At the HSE level, N substituting for Se (NSe) in rhombohedral Al₄CdAs₄Se (space group R3m) shows a trap level E_t − E_v (0/-) of 0.09 eV and a trap depth E_c − E_t (0/-) of 2.15 eV.
According to HSE, a Ca vacancy (VCa) in monoclinic Al₂CaO₄ (space group P2₁/m) has a trap level E_t − E_v (+/-) of 0.64 eV, a trap depth E_c − E_t (+/-) of 6.25 eV, a trap level E_t − E_v (-/2-) of 0.97 eV and a trap depth E_c − E_t (-/2-) of 5.91 eV.
According to r2SCAN+rVV10, monoclinic Tl₂Se₃O₉ (space group P2₁/c) has a Se–O nearest-neighbor distance of 1.68 angstrom and a Tl–O nearest-neighbor distance of 2.19 angstrom.
According to r2SCAN with HSE06 band edges, B vacancy in BaAl(BO3)F2 (space group P-62c) (in the growth that favours it most) has an energy of formation for net charge -3 with the electron chemical potential at the VBM of 16.64 eV.
At the HSE level, the (10-10) surface of Mg2ZnAs2 (space group P3m1) (ending in half a plane of Mg over ZnAs, from the bulk band edges) shows an E_vac − E_CBM of 3.10 eV.
At the r2SCAN with HSE06 band edges level, a H interstitial defect (Hᵢ) in orthorhombic Ba₃ScCO₃F₇ (space group Cmcm) shows a trap level E_t − E_v (+/-) of 4.29 eV and a trap depth E_c − E_t (+/-) of 2.86 eV.
According to r²SCAN, a disordered solid solution of Cu₂HgSiSeS₃ (space group Pmn2₁) has an E_f of -0.45 eV atom⁻¹.
At the r2SCAN+rVV10 level, a neutral O vacancy (VO) in inverse perovskite Sr₃GeO (space group Pnma) (under oxygen-rich conditions) shows a defect formation energy without geometry optimisation of 7.27 eV and a change in net magnetic moment of 0.0 Bohr magnetons.
At the r2SCAN+rVV10 with HSE06 band edges level, a Te vacancy (VTe) in hexagonal AlGaTe₂ (space group P6̄m2) (most favourable growth environment for this defect, position 2i, (x, y, z) = (2/3, 1/3, 0.14)) (remark: further charges may be stable) shows an E_form (E_F at midgap) of 1.91 eV.
At the r2SCAN with HSE06 band edges level, C substituting for Al (CAl) in wurtzite AlN (space group P6₃mc) shows a free-to-bound emission linewidth at 300 K (hole capture in charge state 0) of 0.76 eV.
According to r2SCAN with HSE06 band edges, Mg substituting for Al (MgAl) in alpha-AlCuCl₄ (remark: further charges may be stable) has an emission linewidth at 300 K for electron capture by the 0 charge state of 0.36 eV.
According to RPA+ on HSE06's orbitals, W migration by the interstitial mechanism in GeO2 (rutile, charge +3, unpaired electrons: 1) (remark: this method missed its lab check) has a [0 0 1] migration barrier of 2.34 eV.